crystal	symmetry	case	theory	remark	result
monoclinic ordered Ag2CdSnTe3.5Se0.5	Cm	distant pair	hybrid DFT (HSE06)	-	lattice constant a 27.32 Å; lattice constant b 9.130 Å; lattice constant c 9.073 Å; shortest distance between the two Se atoms 7.867 Å
monoclinic Co2V2O7	C2/m	(110) slab, 9.8 Å thick layer	r²SCAN+rVV10	doubtful: it includes the strain energy of another functional's geometry	surface energy 0.69 J/m2
tetragonal Ta7Mo	I4/mmm	-	DFT-PBEsol	-	lowest optical phonon at the zone centre (negative if imaginary) 102.3 cm⁻¹
EuFCl	P4/nmm	(100) surface, 10.1 Å film	DFT (r2SCAN)	-	net magnetic moment 2.33 μB/atom